crystal; symmetry; system; functional; remark; result
amorphous InGaZnO4 (cooled at 270 K/ps); -; In atom (bonded to 6 O at 2.13 to 2.33 Å), defect-free, quenched sample 7; HSE06 on r2SCAN geometries; "such values missed their lab check, which had only other elements; a learned potential made the glass"; ¹¹⁵In quadrupole coupling C_Q (eQV_zz/h) -194 MHz
Ni1 Si1; Pnma; stoichiometric compound; r2SCAN + transition-state theory with r2SCAN vibrations; "this method missed its lab check on diffusion in compounds; a lower path may exist"; "diffusion activation energy Q of Si in the c direction at 300 °C (net atomic transport, not tracer) 2.93 eV; base-10 logarithm of the net-transport diffusion coefficient of silicon along [001], as distinct from its tracer value, in cm²/s at 100 °C -40.5; base-10 logarithm of the net-transport diffusion coefficient of silicon along [001], as distinct from its tracer value, in cm²/s at 300 °C -26.7; base-10 logarithm of the net-transport diffusion coefficient of silicon along [001], as distinct from its tracer value, in cm²/s at 400 °C -22.9; pre-exponential factor of the net-transport (non-tracer) diffusion coefficient of Si along the c axis 0.1 cm²/s; activation volume for net-transport (non-tracer) diffusion of Si along the c axis 1.25 atomic volumes"